## Ta2FeCoGeSb(110) surface (space group I2_12_12_1), no spin
r²SCAN+rVV10 results
surface energy: 2.87 J m-2

## AgZn2GaTe4(110) surface (space group I-42m)
DFT (r2SCAN) results
surface energy: 0.30 J m-2

## Li2CdSiTe4(110) surface (space group Pmn2_1)
r²SCAN+rVV10 results
surface energy: 0.29 J m-2

## Ba24IrSb7(BO3)8(10-11) surface (space group P-3m1)
DFT (r2SCAN) results
surface energy: 0.67 J m-2